Computed values

With r²SCAN, we obtain for a (112) slab of LaMn2Ge2 (I4/mmm) a work function Φ of 4.0 eV.
With r²SCAN, we obtain for a (011) slab of post-perovskite NaIrO3 a work function Φ of 5.5 eV.
With r2SCAN+rVV10, we obtain for a (01-13) slab of Na7Cd2 (P-3m1) a work function Φ of 2.8 eV.
Calculations on a (010) slab of TiW2Re (Immm) with r²SCAN yield a work function Φ of 4.7 eV.